First-principles data

According to r²SCAN + one-dimensional multiphonon theory with HSE06 coupling, Se substituting for O in monoclinic HfO2 (4-fold Hf-coordinated O site, mean distance 2.20 Å, total magnetic moment 0 μB for q = +6 and 1 μB for q = +5, metastable configuration for q = +6) (remark: it has rearranged away from the named sites; one charge is never the lowest (negative U); an unsure charge correction; one vibration describes it poorly; one charge would lose its carrier to a band; from an extrapolated curve; other routes probably dominate; such values missed their lab check badly, and real capture can be far faster) has a direct multiphonon capture cross-section at 300 K (electron capture at charge +6) of 5.5e-19 cm².